Simulation summary

the orthorhombic UNiSi<sub>2</sub>(111) surface (Cmcm) was studied in r²SCAN, where its workfunction equals 3.5 eV. Within r²SCAN, tetragonal Hf<sub>3</sub>H<sub>2</sub>Te<sub>2</sub> (I4<sub>1</sub>/acd) is found to have a crystallographic density D<sub>x</sub> of 10.10 g/cm3, a cohesive energy per atom of 4.67 eV atom⁻¹ and a density of states at the Fermi energy of 0.363 per eV per atom.